Crystal  Space group  Case  Method  Remark  Result
TaPd  P4/nmm  Sb substituting for Ta, 1 in 16  AM05  doubtful: it includes the strain energy of another functional's geometry  substitution energy 0.1 eV
ZrTaRu  -  (110) thin film, about 11 Å thick, with Co for the outermost Ru  LDA  -  net moment 0.0 μB per atom
(10-10) Al<sub>3</sub>PAs<sub>2</sub> surface  P6<sub>3</sub>mc  6.9 Å film  HSEsol  -  ionization potential 5.9 eV
AgCu<sub>2</sub>I<sub>4</sub>  P-42m  Cd incorporated on the Cu sublattice, 1 in 8  PBEsol  -  density of states within about 0.4 eV of the Fermi level 0.636 states/eV per atom
MgLi<sub>2</sub>SiSe<sub>3</sub>S  Cm  -  PBEsol  -  mean distance from S to its 4 nearest neighbours 2.354 Å; mean distance from Se to its 4 nearest neighbours 2.471 Å
(010) Sr<sub>5</sub>CaZn<sub>6</sub> surface  Cmmm  8.0 Å film  PBEsol  -  work function 2.8 eV
YScInN<sub>3</sub>  C2  neutral antisite Sc on the Y sublattice (site 2 of 2), 48-atom cell, from the pure elements  r2SCAN  -  defect formation energy -0.3 eV
InNbO4  P2/c  Sr substituting for Nb, 1 in 4  HSE06  doubtful: it includes the strain energy of another functional's geometry  substitution energy 9.0 eV